compound, symmetry, case, theory, energy of cleavage [J/m^2]
HfSe6Sn2, "C2/m, No. 12", "sheet, 2-layer stack", PBE+D3(BJ), 0.4
tetragonal BaF4Sn, -, "sheet, 1 layer thick", MACE-MPA-0+D3(BJ) (machine-learned potential), 0.3